DFT results

rhombohedral ZrTi2MoN4 (R3m)
functional: LDA
remark: doubtful: it includes the strain energy of another functional's geometry
ΔE_f: -1.8 eV atom⁻¹

hexagonal AlSb (P63/mmc)
functional: r2SCAN
ΔE_f: 0.0 eV atom⁻¹
expt.: AlSb (cubic, F-43m): formation enthalpy = -50.2 kJ/mol (298 K)

tetragonal Sn2ZrTiO6 (P4mm)
functional: WC
remark: doubtful: it includes the strain energy of another functional's geometry
ΔE_f: -2.4 eV atom⁻¹

orthorhombic Pb2MgSe2Te (Immm)
functional: r2SCAN
ΔE_f: -0.8 eV atom⁻¹

cubic Hg3PO4I (P213)
functional: PBEsol
ΔE_f: -1.1 eV atom⁻¹

Sn2Ge2SSe3 (Pm)
functional: optB88-vdW
remark: doubtful: it includes the strain energy of another functional's geometry
ΔE_f: -0.4 eV atom⁻¹

TaTe2, sheet
functional: PBE
remark: doubtful: it includes the strain energy of another functional's geometry
ΔE_f: -0.3 eV atom⁻¹

rhombohedral ordered InAs0.5Sb0.5 (R3m)
functional: SevenNet-l3i5 (machine-learned potential)
ΔE_f: -0.2 eV atom⁻¹

ScIrSi3 (I4mm)
functional: SCAN
remark: doubtful: it includes the strain energy of another functional's geometry
ΔE_f: -0.7 eV atom⁻¹

Sr3ZrRhO7 (I4mm)
functional: r2SCAN
remark: doubtful: it includes the strain energy of another functional's geometry
ΔE_f: -2.7 eV atom⁻¹

trigonal AuInSe2 (P3m1)
functional: LDA
ΔE_f: -0.2 eV atom⁻¹

L10 PtHg
functional: PBE
remark: doubtful
ΔE_f: 0.1 eV atom⁻¹

FePdPtNi (Pmmm)
functional: PBE
remark: doubtful: it includes the strain energy of another functional's geometry
ΔE_f: -0.1 eV atom⁻¹

Hf2Mo3C5 (R-3m)
functional: PBEsol
ΔE_f: -0.4 eV atom⁻¹

Hf4AlN3 (P63/mmc)
functional: rVV10
remark: doubtful: it includes the strain energy of another functional's geometry
ΔE_f: -1.4 eV atom⁻¹

tetragonal Li4WO4 (I4/m)
functional: r2SCAN
remark: doubtful: it includes the strain energy of another functional's geometry
ΔE_f: -2.1 eV atom⁻¹

rhombohedral MgAu2PbSn2 (R3m)
functional: LDA
ΔE_f: -0.2 eV atom⁻¹

monoclinic HfSn2N4 (Pm)
functional: PET-OMat-S (machine-learned potential)
ΔE_f: -0.3 eV atom⁻¹

orthorhombic Pb2AlNbO6 (Amm2)
functional: r2SCAN
remark: doubtful: it includes the strain energy of another functional's geometry
ΔE_f: -2.4 eV atom⁻¹

cubic ordered Hg0.5Cd0.5Te (F-43m)
functional: MACE-MPA-0 (machine-learned potential)
ΔE_f: -0.3 eV atom⁻¹

tetragonal P2O2S (I4/mmm)
functional: MACE-MPA-0 (machine-learned potential)
ΔE_f: -0.2 eV atom⁻¹

tetragonal TiZr2SiO8 (I-4)
functional: SevenNet-0 (machine-learned potential)
ΔE_f: -3.1 eV atom⁻¹

stannite Cu2HgSnS4
functional: SevenNet-0 (machine-learned potential)
ΔE_f: -0.3 eV atom⁻¹

TiTaGe2Si2 (C2)
functional: LDA
remark: doubtful: it includes the strain energy of another functional's geometry
ΔE_f: -0.5 eV atom⁻¹

rhombohedral CuNbO3 (R-3c)
functional: MACE-MPA-0 (machine-learned potential)
ΔE_f: -1.9 eV atom⁻¹

Ge2Pb3C3Sn2 (P3m1)
functional: LDA
remark: doubtful: it includes the strain energy of another functional's geometry
ΔE_f: 1.0 eV atom⁻¹

VNbC2 (P-6)
functional: r2SCAN
ΔE_f: -0.1 eV atom⁻¹

monoclinic TaNbMo4P6 (Cm)
functional: PBEsol
ΔE_f: -0.9 eV atom⁻¹

orthorhombic MgMnBO4 (Ccc2)
functional: PBE+U
ΔE_f: -2.6 eV atom⁻¹

orthorhombic BiAlO3 (Imma)
functional: PBEsol
ΔE_f: -2.2 eV atom⁻¹

cubic MgZrRuZn (F-43m)
functional: PBEsol
ΔE_f: -0.2 eV atom⁻¹

MnFeNi2 (I-4m2)
functional: PET-OMat-S (machine-learned potential)
ΔE_f: 0.0 eV atom⁻¹